r²SCAN gives CuRh₂Sn [No. 225] (in the unit cell of Rh₂CuGe) an average nearest-neighbor distance ⟨dNN⟩ of 2.569 Å and a mean Sn-site bond distance (CN = 8) of 2.569 Å.
r²SCAN predicts that CdK₂S₂Te₂Th [No. 10] has a V/N of 32.3 Å3/atom.